Calculated properties

At the r²SCAN level, Sn3CuSr [No. 63] shows a minimum copper–tin bond distance d_min of 2.55 angstrom and a minimum strontium–tin bond distance d_min of 3.47 angstrom. According to r²SCAN, Gd4Cu2O [I4/mmm] has a minimum gadolinium–oxygen bond distance d_min of 2.36 angstrom and a minimum gadolinium–copper bond distance d_min of 2.68 angstrom. At the r²SCAN level, Ti3Co2Cu [P4/mmm] shows a minimum titanium–cobalt bond distance d_min of 2.59 angstrom and a minimum titanium–copper bond distance d_min of 2.64 angstrom. At the r²SCAN level, Zr3CoSn2 [Pnma] shows a minimum cobalt–tin bond distance d_min of 2.61 angstrom and a minimum zirconium–cobalt bond distance d_min of 2.71 angstrom. According to r2SCAN+rVV10, ordered AgI0.25Br0.75 [No. 121] has a minimum silver–bromine bond distance d_min of 2.68 angstrom and a minimum silver–iodine bond distance d_min of 2.80 angstrom. At the r2SCAN+rVV10 level, BiBa2Cl [No. 166] shows a minimum barium–chlorine bond distance d_min of 3.40 angstrom and a minimum barium–bismuth bond distance d_min of 3.44 angstrom. According to r²SCAN, SrTi(PO4)2 [C2/m] has a minimum phosphorus–oxygen bond distance d_min of 1.51 angstrom, a minimum titanium–oxygen bond distance d_min of 1.88 angstrom and a minimum strontium–oxygen bond distance d_min of 2.61 angstrom. According to r2SCAN+rVV10, C4H4N6O2 [No. 14] has a minimum hydrogen–nitrogen bond distance d_min of 1.02 angstrom, a minimum carbon–oxygen bond distance d_min of 1.24 angstrom, a first-neighbor distance r(N–N) of 1.31 angstrom and a minimum carbon–nitrogen bond distance d_min of 1.32 angstrom.